Computed values

| crystal | symmetry | case | method | result |
|---|---|---|---|---|
| breithauptite (NiSb) | P63/mmc | +3% uniaxial strain along [0001] | r2SCAN | lowest optical phonon at the zone centre (negative if imaginary) 132.2 cm⁻¹; resistivity from phonons at 300 K (in the basal plane) 8.092 μΩ cm; resistivity from phonons at 300 K (along c) 9.855 μΩ cm; electron-phonon coupling constant λ 0.274; electrons' mean free path at 300 K 12.33 nm |
| Al₃Pb | Pm3̄m, no. 221 | - | PET-OMAD-S (machine-learned potential) | energy of formation 0.28 eV/atom |